## Ag3Bi2Te3I3 (space group P31m, #157)
DFT-HSE06 results
calculated minimum direct band gap: 2.10 eV

## CsMnSbSe3 (space group Cmc2_1, #36)
DFT-HSE06 results
calculated minimum direct band gap: 1.27 eV